DFT results

A freestanding 1.14 nm (100) film of Rh (space group Fm-3m) (slab of 6 atomic layers, ordered O adlayer (6.9 atoms/nm²) on the top surface, 300 K, transport along [011], projected onto atomic spheres) was studied in DFT-r2SCAN, where its fraction of the ballistic conductance carried by the adsorbed O atoms equals 1.6 %, its fraction of the ballistic conductance carried by layer 1 from the top equals 15.9 %, its fraction of the ballistic conductance carried by layer 2 from the top equals 18.3 %, its fraction of the ballistic conductance carried by layer 3 from the top equals 16.2 %, its fraction of the ballistic conductance carried by layer 4 from the top equals 13.8 % and its fraction of the ballistic conductance carried by layer 5 from the top equals 16.8 %.
Pca2₁ ZrO2 with 9.38% Mg on cation sites, compensated by vacancies on 4.69% of O sites (stress-free, single Zr29Mg3O61 special quasirandom structure, collective polarization reversal through the nonpolar tetragonal intermediate) was studied in HSE06 on r2SCAN+rVV10 geometries (remark: a more distorted form of the stress-free polar phase is lower), where its computed band gap (at the transition state) equals 5.12 eV.
interstitial O2 in low-density a-InGaZnO4 (5.53 g/cm³) (adjacent to a void, where the charge 0 state is a triplet O2 molecule with no metal bound to either O) was studied in DD-PBE0 (remark: a learned potential made the glass; not checked against measurements, and a related check on crystals missed; one site in one model), where its transition level ε(0/-2) measured down from the CBM equals 1.00 eV.
The reaction Hf(NMe2)4 → Hf(NMe2)3* + NMe2* (dissociative adsorption) on bare hexagonal La2O3(0001) (lateral cell area of 1.20 nm²) was studied in RPBE//r2SCAN+rVV10 (remark: not checked against measurements), where its pre-reaction adsorption energy, negative when bound equals 0.50 eV, its product energy referenced to the separated reactants equals 0.95 eV and its reaction energy at the most stable site found, from separated reactants to product equals 1.07 eV.